{"compound": "CuAl6(PO4)4(OH)8·4H2O", "space_group": "P-1, no. 2", "method": "DFT-r2SCAN", "ΔE to next VB (same spin) [eV]": 0.15, "energy separation between the spin-up and spin-down valence-band maxima [eV]": 0.09}